GeBiScTe4, neutral Va(Sc) center in a sheet, 28-atom supercell / hybrid DFT (HSE06) (remark: doubtful: the cell, or its vacuum, may be too small for this result) / VBM depth below vacuum 5.66 eV
HfO2 in P-3m1, sheet, 1 layer / DFT (r2SCAN) / conduction band minimum below the vacuum level 2.86 eV; vs expt.: HfO2 (phase not stated): electron affinity = 2.5 eV